{"formula": "P63/mmc LiNbO2(0001) on R-3c AlF3(10-11)", "xc": "r²SCAN+rVV10 with HSE06 band edges", "valence offset (film less substrate) [eV]": 9.36, "conduction offset (film less substrate) [eV]": 0.98}
{"formula": "I-42d AgAlTe2(103) on I-42d AgInSe2(103), fit 3", "xc": "HSE06 hybrid DFT", "remark": "not checked against measurements", "valence offset (film less substrate) [eV]": 0.44, "conduction offset (film less substrate) [eV]": 1.51}
{"formula": "BaO2(001)/InP(100) stack", "xc": "r²SCAN+rVV10 with HSE06 band edges", "valence offset (film less substrate) [eV]": -1.34, "conduction offset (film less substrate) [eV]": 1.14}
{"formula": "As2Te3(100)/SrCO3(100) stack", "xc": "r²SCAN+rVV10 with HSE06 band edges", "valence offset (film less substrate) [eV]": 2.32, "conduction offset (film less substrate) [eV]": -3.41}
{"formula": "I41/amd TiO2(112) on I-43d Bi4Ge3O12(100)", "xc": "r²SCAN+rVV10 with HSE06 band edges", "valence offset (film less substrate) [eV]": -0.17}
{"formula": "BaSiN2(010)/AlP(110) stack", "xc": "r²SCAN+rVV10 with HSE06 band edges", "valence offset (film less substrate) [eV]": 1.31, "conduction offset (film less substrate) [eV]": 3.19}
{"formula": "CaWO4(112)/Ba2ZnAs2(110) stack", "xc": "r²SCAN+rVV10 with HSE06 band edges", "valence offset (film less substrate) [eV]": -5.12, "conduction offset (film less substrate) [eV]": -0.66}
{"formula": "Pcca BiGaO3(001) on Fm-3m LaN(100)", "xc": "r²SCAN+rVV10 with HSE06 band edges", "valence offset (film less substrate) [eV]": -1.15, "conduction offset (film less substrate) [eV]": 1.14}
{"formula": "Fm-3m ZrO2(110) on P-4m2 InGaP2(100) [zincblende (110)]", "xc": "r²SCAN+rVV10 with HSE06 band edges", "valence offset (film less substrate) [eV]": -2.76, "conduction offset (film less substrate) [eV]": 0.46}
{"formula": "F-43m ZnTe(110) on P21/c Ba2TiO4(10-1)", "xc": "r²SCAN+rVV10 with HSE06 band edges", "valence offset (film less substrate) [eV]": 2.51, "conduction offset (film less substrate) [eV]": -1.22}
{"formula": "monoclinic Al2O3(100)/InGaN2(100) [wurtzite (11-20)] stack", "xc": "r²SCAN+rVV10 with HSE06 band edges", "valence offset (film less substrate) [eV]": -1.37, "conduction offset (film less substrate) [eV]": 3.67}
{"formula": "P-3m1 Ba5Ta4O15(0001) on P-3m1 BaMg2Bi2(0001)", "xc": "r²SCAN+rVV10 with HSE06 band edges", "valence offset (film less substrate) [eV]": -4.20, "conduction offset (film less substrate) [eV]": -0.42}
{"formula": "MoO3(100)/SrF2(111) stack", "xc": "r²SCAN+rVV10 with HSE06 band edges", "valence offset (film less substrate) [eV]": -0.09, "conduction offset (film less substrate) [eV]": -5.96}
{"formula": "CdCN2(01-12)/tetragonal GeO2(110) stack", "xc": "r²SCAN+rVV10 with HSE06 band edges", "valence offset (film less substrate) [eV]": 1.20, "conduction offset (film less substrate) [eV]": 1.05}
{"formula": "RuSi(110)/GaP(110) stack", "xc": "r²SCAN+rVV10 with HSE06 band edges", "valence offset (film less substrate) [eV]": 0.98, "conduction offset (film less substrate) [eV]": -0.54}
{"formula": "AlInP2(100) [zincblende (110)]/La2O2Te(101) stack", "xc": "r²SCAN+rVV10 with HSE06 band edges", "valence offset (film less substrate) [eV]": -0.54, "conduction offset (film less substrate) [eV]": -0.97}
{"formula": "SiGe(110)/Ga2AsP(112) [zincblende (110)] stack, coincidence cell 2", "xc": "HSE06 hybrid DFT", "remark": "not checked against measurements", "valence offset (film less substrate) [eV]": 0.51, "conduction offset (film less substrate) [eV]": -0.23}
{"formula": "GeSe(001)/Cu2GeSe3(010) stack", "xc": "r²SCAN+rVV10 with HSE06 band edges", "valence offset (film less substrate) [eV]": 0.52, "conduction offset (film less substrate) [eV]": 1.36}
{"formula": "C2 BaTi2O5(001) on P-3m1 CaCd2P2(10-11)", "xc": "r²SCAN+rVV10 with HSE06 band edges", "valence offset (film less substrate) [eV]": -2.67, "conduction offset (film less substrate) [eV]": -0.72}
{"formula": "I-42d CdSnAs2(100) on I-42d CuInTe2(001), fit 2", "xc": "r²SCAN+rVV10 with HSE06 band edges", "remark": "not checked against measurements", "valence offset (film less substrate) [eV]": -0.32, "conduction offset (film less substrate) [eV]": -0.96}
{"formula": "Ag2O(100)/Ag3PS4(100) stack", "xc": "r²SCAN+rVV10 with HSE06 band edges", "valence offset (film less substrate) [eV]": 0.30, "conduction offset (film less substrate) [eV]": -0.96}
{"formula": "CaCd2P2(0001)/Ag5SbS4(110) stack", "xc": "r²SCAN+rVV10 with HSE06 band edges", "valence offset (film less substrate) [eV]": 1.29, "conduction offset (film less substrate) [eV]": 1.43}
{"formula": "P63/mmc TlInS2(0001) on Fm-3m LiI(111)", "xc": "r²SCAN+rVV10 with HSE06 band edges", "valence offset (film less substrate) [eV]": 1.33, "conduction offset (film less substrate) [eV]": -2.85}
{"formula": "Na2O(111)/RbLaSe2(0001) stack", "xc": "r²SCAN+rVV10 with HSE06 band edges", "valence offset (film less substrate) [eV]": -0.29, "conduction offset (film less substrate) [eV]": 0.43}
{"formula": "Cu3TaTe4(100)/LaSF(001) stack", "xc": "r²SCAN+rVV10 with HSE06 band edges", "valence offset (film less substrate) [eV]": 1.67, "conduction offset (film less substrate) [eV]": 0.95}
{"formula": "BaCu2S2(001)/SrMg2Bi2(0001) stack", "xc": "r²SCAN+rVV10 with HSE06 band edges", "valence offset (film less substrate) [eV]": -0.96, "conduction offset (film less substrate) [eV]": 0.50}
{"formula": "MgSiAs2(001)/CdSnP2(100) stack", "xc": "r²SCAN+rVV10 with HSE06 band edges", "remark": "not checked against measurements", "valence offset (film less substrate) [eV]": 0.01, "conduction offset (film less substrate) [eV]": 0.57}
{"formula": "Ba2PbO4(001)/InAs(100) stack", "xc": "r²SCAN+rVV10 with HSE06 band edges", "valence offset (film less substrate) [eV]": -2.25, "conduction offset (film less substrate) [eV]": -0.13}
{"formula": "CsH(111)/InSbS3(001) stack", "xc": "r²SCAN+rVV10 with HSE06 band edges", "valence offset (film less substrate) [eV]": 2.11, "conduction offset (film less substrate) [eV]": 3.18}
{"formula": "hexagonal GaN(10-10)/MgTe2(100) stack", "xc": "r²SCAN+rVV10 with HSE06 band edges", "valence offset (film less substrate) [eV]": -1.69, "conduction offset (film less substrate) [eV]": -0.23}
{"formula": "Mg2NF(001)/PbS(100) stack", "xc": "r²SCAN+rVV10 with HSE06 band edges", "valence offset (film less substrate) [eV]": -1.38}
{"formula": "BaMg2As2(0001)/MnPS3(001) stack", "xc": "r²SCAN+rVV10 with HSE06 band edges", "valence offset (film less substrate) [eV]": 2.32, "conduction offset (film less substrate) [eV]": 0.90}